Simulation summary

magnesium silicon nitride (MgSiN2) (No. 46), keeping the MgGeN2 lattice / PBE / calculated band gap: 0.27 eV [measured: unstrained MgSiN2 (Pna21): band gap = 5.6 eV (X-ray emission and absorption)]
Mo2Ga (No. 194) / r²SCAN / calculated band gap: 0.00 eV